Simulation summary

Q: What does r2SCAN give for melilite-type Eu₂MgSi₂O₇ (T/K = 300)?
A: The median free path ℓ of the phonons that carry heat is 26 nm, the median group velocity of heat-carrying phonons is 2.6 km s⁻¹ and the thermal-conductivity-weighted median phonon lifetime is 9.8 ps.

Q: What does r2SCAN+rVV10 give for SrCaZnSb₂ (space group Cmc2₁) (T/K = 600)?
A: The median free path ℓ of the phonons that carry heat is 7.3 nm, the median group velocity of heat-carrying phonons is 1.9 km s⁻¹ and the thermal-conductivity-weighted median phonon lifetime is 4.0 ps.